{"formula": "Ba2Cu2ZrSe5 (barium copper zirconium selenide)", "sg": "C2/m, monoclinic", "xc": "r2SCAN+rVV10", "lattice vibrational free energy at 50 K [meV/atom]": 22, "lattice vibrational free energy at 100 K [meV/atom]": 16, "lattice vibrational free energy at 200 K [meV/atom]": -9, "lattice vibrational free energy at 298 K [meV/atom]": -46, "lattice vibrational free energy at 600 K [meV/atom]": -202, "lattice vibrational free energy at 1000 K [meV/atom]": -470}
{"formula": "Mg2MnVO6 (magnesium manganese vanadium oxide)", "sg": "P1, triclinic", "xc": "r2SCAN+U and HSE06", "wavenumber of the highest-lying longitudinal polar phonon [cm⁻¹]": 823}